DFT results

[r2SCAN + SOC] ordered SnSe₀.₅S₁.₅ in Pm (remark: The undoped crystal's own electrons and holes change the coefficient by 10 μV/K or more up to 10¹⁸ per cm³ at 900 K, and the second set's often at heavier doping and lower temperature too. Those values hang on the gap, and on giving electrons and holes the same relaxation time. r2SCAN usually makes a gap too narrow. HSE06 gives these bands a gap of 1.75 eV): σ/τ (undoped, 900 K) = 0.0049 ×10¹⁸ per Ω m s
[r²SCAN] Zr₃Pd₄Bi₄ in I4̄2m: highest polar longitudinal optical phonon frequency = 202 cm-1